Computed values

As measured, unstrained MgCu2SiS4 (orthorhombic, Pmn21) has a band gap of 3.2 eV.
Task: estimate the r2SCAN0 result for wurtzite-stannite MgCu<sub>2</sub>SiS<sub>4</sub> ((001)-plane biaxial strain: +0.5%).
Answer: calculated VBM–CBM gap 4.1 eV

Q: What does LDA give for hexagonal MoCu<sub>2</sub> (P6/mmm, No. 191)?
A: The average DOS within approximately ±0.2 eV of the Fermi level is 0.811 states/eV per atom and the mean Fermi velocity ⟨v<sub>F</sub>⟩ is 3.040 10⁵ m/s.

Task: estimate the PBEsol result for VFe4AlSn2 (R-3m).
Answer: V/N 13 Å^3/atom

Task: estimate the LDA result for monoclinic NbOBr<sub>2</sub> (C2, No. 5).
Answer: V/N 22 Å^3/atom